Computed values

crystal & space group & theory & largest atomic moment [μB] & magnetisation [T] & size of the spin polarisation at Fermi level [%] & lead of parallel spins over the best other order [meV per magnetic atom] \\
\hline
ScTiN & P-3m1 & r2SCAN meta-GGA & 0.13 & 0.00 & 0.00 & -41.2 \\